DFT results

r2SCAN+rVV10 gives the monoclinic HZO (001) [ferroelectric hafnia (100)]/tetragonal strontium peroxide (001) interface a work of separation per unit area of 1.10 J/m², a shortest interatomic distance across the interface of 2.41 Å and an interface dipole barrier of 1.36 eV. r2SCAN+rVV10 predicts that the orthorhombic palladium tetrafluoride (110)/trigonal tin diselenide (0001) interface has a work of separation per unit area of 0.38 J/m², a shortest interatomic distance across the interface of 2.68 Å and an interface dipole barrier of 2.58 eV. r2SCAN+rVV10 predicts that Fm-3m VN(100) on F-43m BeTe(100) (remark: this method failed a lab check: work of separation) has a work of separation per unit area of 1.31 J/m². r2SCAN+rVV10 gives the cubic calcium telluride (100)/β-Ba2TiO4 (001) interface a work of separation per unit area of 0.57 J/m², a shortest interatomic distance across the interface of 2.25 Å and an interface dipole barrier of 2.18 eV. r2SCAN+rVV10 predicts that P63/mmc CuS(0001) on I4/mmm MoSi2(001) has a work of separation per unit area of 1.84 J/m², a shortest interatomic distance across the interface of 2.25 Å and a contact potential of 1.03 eV. r2SCAN+rVV10 predicts that the cubic germanium (110)/tetragonal AlInP2 (100) [zincblende (110)] interface has a work of separation per unit interface area of 2.24 J/m², a shortest interatomic distance across the interface of 2.37 Å and an interface dipole potential step of 0.14 eV. r2SCAN+rVV10 gives P-3m1 SrMg2N2(0001) on Fm-3m Xe(100) a work of separation per unit area of 0.15 J/m², a shortest interatomic distance across the interface of 3.47 Å and an interface dipole barrier of 0.37 eV. r2SCAN+rVV10 predicts that the trigonal Sb2Te (0001)/cubic titanium carbide (100) interface has a work of separation per unit area of 0.57 J/m², a shortest interatomic distance across the interface of 2.31 Å and a contact potential of -0.40 eV.